r2SCAN ΔSCF on r2SCAN+rVV10 geometries predicts that a C atom (in C8H18MoN2; bonded to N and 3 C; one of 2 alike) of the adsorbed product of the step O-Mo(NtBu)2(NMe2)* + H → O-Mo(NtBu)2* + HNMe2 (earlier: Mo(NtBu)2(NMe2)2 binds at O-H and loses NMe2 as HNMe2) on hydroxylated α-cristobalite SiO2(101) (single silanols, 4.9 OH/nm²) (coverage 0.61 per nm²) (remark: not checked against measurements; the product may have lower forms) has a core-level C 1s binding-energy shift (relative to C bonded to N and 3 C in gaseous Mo(NtBu)2(NMe2)2) of 0.14 eV, an initial-state part of the C 1s shift (relative to C bonded to N and 3 C in gaseous Mo(NtBu)2(NMe2)2) of 0.57 eV and a final-state (screening) part of the C 1s shift (relative to C bonded to N and 3 C in gaseous Mo(NtBu)2(NMe2)2) of -0.43 eV.